Computed values

lutetium rhodium hydride LuRhH6 [R-3m]
functional: r2SCAN
CBM effective mass: 0.50 m0

ordered HgSe0.75Te0.25 [Cm]
functional: optB88-vdW
formation energy: -0.10 eV atom⁻¹

ordered Ga1.5Al0.5NP [R3m]
functional: PBEsol
density of states N(E) averaged over approximately E_F ± 0.2 eV: 0.083 states/eV per atom
Hill shear modulus: 53.69 GPa
E_Hill: 138.7 GPa
elastic constant C11: 177.8 GPa
elastic constant C12: 73.87 GPa
elastic constant C13: 61.82 GPa

sodium aluminum germanide NaAlGe [F-43m]
functional: HSE06
calculated lowest direct band-gap energy E_dir: 0.869 eV

Ca2InNi2 intermetallic [Immm]
functional: HSE06
calculated bandgap energy: 0.00 eV

TiMoSi2C4 [P3m1], at 4 GPa
functional: r2SCAN
remark: without LO-TO splitting
highest-frequency Γ mode without LO–TO splitting: 794 cm⁻¹

zinc bismuth telluride ZnBiTe [Pmn21]
functional: r2SCAN
average volume per atom: 28.0 A^3/atom

ordered Ga0.8Al0.2P0.4As0.6 [R3m], -1.5% biaxial strain in the (0001) plane
functional: SevenNet-l3i5 (machine-learned potential)
lowest optical phonon frequency at Γ (imaginary shown as negative): 42.62 cm⁻¹

calcium lanthanum aluminum silicide CaLaAl2Si2 [P-3m1]
functional: WC
calculated bandgap energy: 0.00 eV

TiAu5 [P-62m], on the lattice of ScAu5
functional: PBEsol
intraband plasma frequency ω_p (isotropic average): 4.215 eV
in-plane Drude plasma frequency: 3.950 eV
intraband plasma frequency ω_p (E ∥ c): 4.701 eV
⟨ρλ⟩ (orientational average): 11.94 10⁻¹⁶ Ω m²
ρ_0λ within the basal plane: 15.29 10⁻¹⁶ Ω m²
ρ_0λ along c: 8.305 10⁻¹⁶ Ω m²

yttrium lutetium aluminum oxide Y2LuAlO [P4/mmm], at 5 GPa
functional: HSE06
remark: without LO-TO splitting
highest-frequency Γ mode without LO–TO splitting: 459 cm⁻¹

Pd9MgZn2 [P-3m1]
functional: HSE06
calculated bandgap energy: 0.00 eV

cesium zinc arsenide CsZnAs [P4/nmm]
functional: HSE06
calculated bandgap energy: 0.51 eV

TiMo3C2N2 [P-3m1]
functional: PBEsol
remark: doubtful
e-ph resistivity at 300 K (I ∥ ab): 47.03 μΩ cm
ρ_c (phonon-limited, 300 K): 72.73 μΩ cm
total EPC strength λ: 0.506
mean free path l_e of conduction electrons at 300 K: 3.237 nm

niobium cadmium chloride NbCdCl4 [C2/m]
functional: vdW-DF3-opt1
average volume per atom: 24.9 A^3/atom

ZrCoAs [F-43m], -1.2% biaxial strain in the (001) plane
functional: PET-OMat-S (machine-learned potential)
average volume per atom: 16.3 A^3/atom